Computed values

Task: estimate the r2SCAN molecular dynamics result for a primary N recoil in trisilicon tetranitride (Si3N4) (β-Si3N4, PKA on a threefold axis and bonded to 3 Si, 182-atom supercell, 0 K, recoil direction ~3° from [-1010], 50° from the direction to a bonded neighbor, impact parameter 1.3 Å with the Si atom 1.1 Å ahead).
Answer: peak displacement of the struck atom (11.9 eV recoil) 1.64 Å, peak displacement of the struck atom (13.1 eV recoil) 2.11 Å, peak displacement of the struck atom (14.3 eV recoil) 2.23 Å, peak displacement of the struck atom (17.2 eV recoil) 2.53 Å, peak displacement of the struck atom (20.6 eV recoil) 2.80 Å and peak displacement of the struck atom (22.6 eV recoil) 2.92 Å

Task: estimate the r2SCAN molecular dynamics result for a primary As recoil in cubic gallium monoarsenide (GaAs) [F-43m] (144-atom simulation box at 0 K, 4 bonded Ga neighbours, knock-on along [0.32 -0.48 1] at 26° to the direction towards one of them, Ga atom 2.2 Å forward along the recoil axis and 1.1 Å off it).
Answer: peak displacement of the struck atom (17.2 eV recoil) 2.81 Å

Task: estimate the r2SCAN molecular dynamics result for a primary Si recoil in silicon(IV) oxide (SiO2) (alpha-quartz phase, 4 bonds to oxygen, simulation cell of 180 atoms at 0 K, initial velocity roughly 3° from straight at a bond partner, 3° from head-on to a bonded neighbour and 109° from c, O atom 1.6 Å forward along the launch line and 0.1 Å off it).
Answer: peak displacement of the struck atom (29.7 eV recoil) 1.27 Å

Task: estimate the r2SCAN molecular dynamics result for a recoiling Ge atom in SiGe [F-43m] (bonded to 4 Si, 144-atom cell at 0 K, kicked along [-0.08 -1 -0.75], 33° from pointing at a bonded neighbour, on a line that passes 0.6 Å from the Ge atom 3.9 Å ahead).
Answer: peak displacement of the struck atom (17.2 eV recoil) 2.89 Å, peak displacement of the struck atom (20.6 eV recoil) 3.15 Å, peak displacement of the struck atom (24.8 eV recoil) 3.61 Å, peak displacement of the struck atom (29.7 eV recoil) 4.65 Å, peak displacement of the struck atom (35.7 eV recoil) 5.27 Å and peak displacement of the struck atom (42.8 eV recoil) 5.99 Å

Task: estimate the r2SCAN molecular dynamics result for a primary C recoil in hexagonal carborundum (SiC) [P6_3mc] (4H polytype, on one of the polytype's inequivalent sites, bonded to 4 Si, 192-atom cell at 0 K, kicked about 3° off [11-20], 36° from pointing at a bonded neighbour, on a line that passes 0.2 Å from the C atom 3.1 Å ahead).
Answer: peak displacement of the struck atom (11.9 eV recoil) 1.31 Å, peak displacement of the struck atom (14.3 eV recoil) 1.53 Å, peak displacement of the struck atom (17.2 eV recoil) 1.87 Å, peak displacement of the struck atom (18.8 eV recoil) 2.26 Å and peak displacement of the struck atom (20.6 eV recoil) 2.94 Å